First-principles data

r2SCAN meta-GGA gives Pt2SnGe (space group Pmmn) a ρ of 12.94 g/cm^3, an energy relative to competing phases of 18 meV atom⁻¹, an E_coh of 5.15 eV per atom and a total DOS at the Fermi energy of 0.33 per eV per atom.
r2SCAN, without spin-orbit coupling, over all directions gives Ba6In2O10 (space group I4/m) an effective mass of electrons of 0.56 m₀.
r2SCAN meta-GGA gives Ho3Pt2 (space group R-3) (remark: 4f moments left out) a total magnetic moment per atom of 0.00 Bohr magnetons per atom.
r2SCAN meta-GGA predicts that Al2Te3 (dialuminum tritelluride) (space group Cc) has a shear modulus G of 18 GPa and an elastic modulus (E) of 43 GPa.
r2SCAN meta-GGA predicts that the (101) face of Cu2LiAsS4 (space group I-4) has a surface formation energy of 0.41 J/m^2.
r2SCAN meta-GGA gives Ta40ScSb8Se8 (space group C2) a calculated electronic band gap of 0.00 eV.
r2SCAN meta-GGA predicts that the (10-14) surface of geikielite (MgTiO3) (space group R-3) has an IP of 7.20 eV.
r2SCAN+rVV10 predicts that the (011) surface of Na3SbO4 (space group P2/c) has a surface formation energy of 0.86 J/m^2.